HSE run on Cu2Pt3Co (Pmm2) finished: density of states within about 0.2 eV of the Fermi level = 0.369 states/eV per atom, spin polarisation near the Fermi level = -13.59 %, largest spin moment on one atom = 2.427 μB
rMS-RPBEl run on Ru2YLaSi2 (P4mm), Zr incorporated on the Y sublattice, 1 of 4 replaced finished: density of states within about 0.4 eV of the Fermi level = 0.616 states/eV per atom
r²SCAN+D3(BJ)-ATM run on Ra2TeF2(100) surface (I4/mmm), 8.9 Å thick finished: surface energy = 0.80 J/m2
DFT-LDA run on NiNb4P (P4/mcc), neutral P antisite on the Ni site, simulation box of 24 atoms finished: density of states within about 0.4 eV of the Fermi level = 0.808 states/eV per atom
WC run on TaGaSrO5 (C2/c) finished: theoretical smallest direct gap = 3.560 eV
r²SCAN+D3(BJ)-ATM run on Ga2Se2Te (I41md), Ge incorporated on the Ga sublattice, 1 of 16 replaced finished: net spin moment of the cell = 1 μB, largest spin moment on one atom = 0.209 μB
PBEsol+SOC run on NiYb2BaO5(100) surface (Immm), 3.7 Å thick finished: surface energy = 1.10 J/m2
HSE run on Rb2NaMnH6 (P-3m1), (11-20) surface, 8.9 Å film finished: electron affinity = 1.69 eV
PBE0 run on LiH3NI (P21), neutral vacancy on the H sublattice (site 3 of 3), simulation box of 24 atoms (remark: doubtful) finished: theoretical widest gap near the Fermi level = 3.341 eV
GGA-PBEsol run on Nb2Hf2CN3 (P4/mmm), neutral Nb antisite on the Hf site (next to 2 C and 4 N), simulation box of 32 atoms finished: density of states within about 0.4 eV of the Fermi level = 0.399 states/eV per atom
r²SCAN run on Mo4CrTa (P2/m) finished: density of states within about 0.4 eV of the Fermi level = 0.551 states/eV per atom, shear modulus (Hill average) = 113.2 GPa, Young's modulus (Hill average) = 295.9 GPa, Poisson's ratio (Hill average) = 0.307, longitudinal speed of sound in a polycrystal = 6.039 km/s, transverse speed of sound in a polycrystal = 3.189 km/s
HSE run on WTa3O6 (R3), Ti incorporated on the Ta sublattice (site 3 of 3), 1 of 12 replaced (remark: doubtful: the cell isn't fully relaxed) finished: substitution energy = -3.02 eV